hcp Ru [P63/mmc], (10-10) surface, 11.6 Å film by LDA -> workfunction 5.2 eV; vs measured: work function = 4.6 eV (single crystal, (10-10) face, recommended from several methods)
LuF₃ [P3̄c1] by PBE -> volume per atom 11 Å³/atom
BiSbSe₃ [R3m], nanosheet, 2-layer-thick film by PBE+D3(BJ) (remark: doubtful) -> VBM depth below vacuum 5.3 eV
CoAgCu₂(110) [P4/mmm], film thickness 3.8 Å by PBE -> surface energy γ 1.3 J m⁻²
PtPdSe4 [P21/c], (001) surface, 5.9 Å film by PBEsol -> calculated Eg^dir 1.082 eV
ordered W₀.₂₅Mo₀.₇₅O₃ [Pm] by rVV10 -> shear modulus (VRH average) 45.97 GPa, VRH Young's modulus 110.1 GPa
ordered W₀.₅Mo₀.₅GeSi [C2/m], neutral molybdenum vacancy defect (v(Mo)), 36-atom supercell, elemental reference states by PBEsol -> defect formation energy 3.2 eV
rock salt NaCl(110), film thickness 10.1 Å by PBE0@PBE -> VBM depth below vacuum 7.7 eV; vs measured: NaCl (Fm-3m): ionisation energy = 8.54 eV (photoelectric threshold)